r²SCAN predicts that zinc-blende Al0.67Sc0.33N co-doped with 4.17% Zn on the cation sublattice and 4.17% O on the anion sublattice (zero pressure, one Al30Sc16Zn2N46O2 SQS) (remark: not checked against measurements) has an energy relative to the wurtzite phase of 102.8 meV per formula unit. GGA-PBEsol predicts that a single W adatom on Cu(111) with Co in a quarter of its top layer (remark: the same calculation in r2SCAN+rVV10 missed its lab check on metal adatoms; the added element's arrangement is assumed; one such structure, met by chance) has an adsorption energy from the free atom, once it has entered or rearranged the surface of -7.297 eV. rev-vdW-DF2 gives Al(CH3CH(CH2)CH3)3 adsorbed on Al/Ni-terminated NiAl(110) precovered with 1.8 CH2CHCH2 per nm² (A = 1.64 nm²) a net Bader charge on the adsorbate of -0.27 e, a work function change on adsorption of 0.06 eV and a highest harmonic wavenumber of the adsorbate of 3001 cm-1. RPBE//r²SCAN+rVV10 predicts that the etch step ClF3(g) → ClF2 (on 2 In) + F (on 1 P) (ClF3 breaking its Cl-F bond) on clean (110) surface of InP (cell area 1.47 nm²) (remark: not checked against measurements) has a reaction energy (from the separated reactants to the product) of -3.81 eV.